Calculated properties

One CO molecule in amorphous Si4O5N2 was studied in r2SCAN+rVV10 (remark: not checked against measurements; a learned potential made the glass; for the intact gas, which may also react with the glass; in some cells a lower site may be missing), where its activation energy for diffusion, from the most stable site to the top of the easiest path through the glass (median of 5 cells) equals 1.83 eV and its zero-point-corrected migration barrier (maximum along the most favorable pathway through the glass, referenced to the deepest site, median of 5 simulation cells) equals 1.87 eV.